An In atom (bonded to 5 O at 2.08 to 2.21 Å) in a-In-Ga-O (cation ratio In:Ga = 1:2) (pristine, quenched model 8) was studied in LAK on r2SCAN geometries (remark: such values missed their lab check, which had only other elements; a learned potential made the glass), where its nuclear quadrupole interaction constant C_Q(¹¹⁵In) equals 171 MHz.